## Si(111) with a full layer of F, one on each top Si atom, etch step (*Si)3Si• + BCl3(g) → (*Si)3SiCl + BCl2(g) (the dangling bond taking Cl from BCl3), 1.15 nm^2 surface supercell
RPBE//r2SCAN+rVV10 results
remark: r2SCAN+rVV10 missed its lab check on barriers; semilocal DFT tends to lower or remove radicals' barriers
ΔE‡ relative to the adsorbed state: 1.08 eV
relative energy of the transition state, with the separated reactants as zero: 1.21 eV
activation energy of the reverse reaction, measured from the adsorbed products: 0.08 eV
Ea,overall (largest rise from any state to a later one, incl. desorption): 1.21 eV

## amorphous Ta2O5 with 4.7 OH/nm², reaction O-H* + MoO2Br2 → O-MoO2Br* + HBr, simulation cell cross-section 1.27 nm²
rev-vdW-DF2//r2SCAN+rVV10 results
remark: r2SCAN+rVV10 missed its lab check on barriers; a lower path may exist; includes a surface proton's move; one patch of a glass that a learned potential made; the slab has a lower form
ΔE‡ (from the adsorbed state): 0.59 eV

## bare α-quartz SiO2(0001), closed by siloxane bridges, reaction MeOH → OMe* + H* (dissociative adsorption), 1.44 nm² cell
HSE06-D3(BJ)//r2SCAN+rVV10 with a ωB97M-V cluster correction results
remark: r2SCAN+rVV10 missed its lab check on barriers; a higher saddle may lie on the way; may be largely strain; the saddle covers only part of the step; the saddle may be that of another motion
transition-state energy above the adsorbed reactants: 1.73 eV
energy of the activated complex with the isolated reactants taken as zero: 1.46 eV

## β-Si3N4(0001) with 6.0 NH2 and 6.0 NH per nm², etch step (*N)2(*NH)Si(OH) + HF(g) + H2O(g) → (*N)2(*NH)SiF + H2O(g) + H2O(g) (HF replacing OH, with H2O as the proton's relay), 1.50 nm² cell
HSE06-D3(BJ)//r2SCAN+rVV10 results
remark: r2SCAN+rVV10 missed its lab check on barriers; a higher saddle may lie on the way
intrinsic activation barrier (referenced to the adsorbed reactants): 1.81 eV
transition-state energy minus the sum of the isolated reactant energies: 0.54 eV
activation energy of the reverse reaction starting from the adsorbed products: 1.71 eV

## AlN(10-10) with NH2 on every surface Al and H on every surface N, one per atom, reaction N-H* + SiH3(NiPr2) → N-SiH3* + HNiPr2 (first ligand exchange), periodic surface cell, 0.93 nm²
RPBE//r2SCAN+rVV10 results
remark: r2SCAN+rVV10 missed its lab check on barriers; a higher saddle may lie on the way
transition-state energy relative to the adsorbed state: 1.29 eV
ΔE‡ measured from the infinitely separated reactants: 1.68 eV
reverse reaction barrier relative to the adsorbed product state: 1.33 eV
Ea,overall incl. desorption (largest energy increase from any state to a later one): 1.90 eV

## glassy ZrO2, reaction Zr-O + NH3 → Zr-NH2 + H-O of one molecule with one Zr-O bond, at the bond with the most stable TS found
r2SCAN+rVV10 results
remark: barely checked against measurements; a learned potential made the glass; probably about 0.2 eV too low, to judge by coupled cluster on molecules; the search is unsure in glasses with a metal; the molecule may have easier ways to react; the attacked bond doesn't fully break; includes the molecule's move from another atom, where it may react more easily
ΔE‡ relative to the molecule's lowest minimum beside the bond: 0.57 eV

## amorphous Al2O3 with 7.2 OH/nm², reaction C4H12NOSi* + H2 → C4H13NOSi + H* at a full inhibitor layer of bis(dimethylamino)dimethylsilane (bound by SiMe2(NMe2)2 + H* → SiC4H12N* + C2H7N; 1.8 per nm²), simulation cell cross-section 1.11 nm²
ωB97M-V//r2SCAN+rVV10 results
remark: r2SCAN+rVV10 missed its lab check on layers' densities and losses; an unconfirmed saddle; one patch of a glass that a learned potential made; the slab has a lower form
ΔE‡ (from the adsorbed state): 1.90 eV
transition-state level, with the zero of energy at the separated reactants: 1.75 eV

## bare Ru(0001), reaction C5H14NSi* + H2O → SiMe3(NMe2) + OH* at a full inhibitor layer of (dimethylamino)trimethylsilane (bound by SiMe3(NMe2) → SiC5H14N* + ½ H2; 1.9 per nm²), 1.57 nm² cell
optB88-vdW//r2SCAN+rVV10 results
remark: r2SCAN+rVV10 missed its lab check on layers' densities and losses
ΔE‡ (from the adsorbed state): 0.89 eV
transition-state level, with the zero of energy at the separated reactants: 0.48 eV
reaction energy before product desorption, relative to the separated reactants: -0.40 eV
reaction energy between isolated reactants and isolated products: 0.64 eV
E(separated products) − E(separated reactants), with the surface annealed: 0.60 eV
product desorption energy: 1.04 eV

## pristine NiSi(010) in the Pnma setting, where b is the smallest lattice parameter, reaction SiMe3(NMe2) → SiMe3* + NMe2* (SiMe3(NMe2) = (dimethylamino)trimethylsilane), simulation cell cross-section 1.13 nm²
RPBE//r2SCAN+rVV10 results
remark: r2SCAN+rVV10 missed its lab check on barriers; the slab has a lower form
ΔE‡ (from the adsorbed state): 1.08 eV
transition-state level, with the zero of energy at the separated reactants: 1.38 eV

## (001)-(2×1) surface of Si with a Ge surface layer one atom thick, clean away from the reaction site, reaction SiHCl2* → SiHCl* + Cl* (decomposition of an adsorbed fragment; the group's Cl moves to a surface Ge atom that is three or more bonds from its site, and its Si atom bonds to a surface Ge atom that is two bonds from its site) at the two atoms of one dimer (Ge-SiHCl2 and Ge-H), periodic surface cell, 2.36 nm²
r2SCAN+rVV10 results
remark: this method missed its lab check on barriers; a state with two lone dangling bonds may have a lower, spin-polarized form
activation energy Ea: 0.87 eV
activation energy for the back reaction: 0.61 eV

## clean (2×2)-reconstructed GaAs(111)A surface, reaction SiH4(g) → SiH3* + H* (dissociative adsorption; SiH3 goes to the As atom and H to the Ga atom) at two bonded surface atoms (bare Ga and bare As), periodic surface cell, 1.66 nm²
rev-vdW-DF2//r2SCAN+rVV10 results
remark: r2SCAN+rVV10 missed its lab check on barriers; a higher saddle may lie on the way
transition-state energy relative to the adsorbed state: 1.11 eV
ΔE‡ measured from the infinitely separated reactants: 0.91 eV
activation energy for the back reaction: 0.67 eV
energetic span of the reaction path (largest rise from any state to a later one): 1.11 eV

## pristine Cu(111), reaction Co(CO)3(NO) → O* + C3CoNO3*, simulation cell cross-section 0.88 nm²
r2SCAN+rVV10 results
remark: this method missed its lab check on barriers
ΔE‡ (from the adsorbed state): 0.67 eV
transition-state level, with the zero of energy at the separated reactants: -0.43 eV